Q: What does DD-RSH-CAM give for the Au_{C} defect in diamond (C)?
A: The nearest-neighbor Au-C distance (charge state -1) is 1.88 Å, the off-centre displacement of the Au atom at charge -1 is 0.10 Å, the nearest-neighbor Au-C distance (charge state -2) is 1.91 Å and the off-centre displacement of the Au atom at charge -2 is 0.06 Å.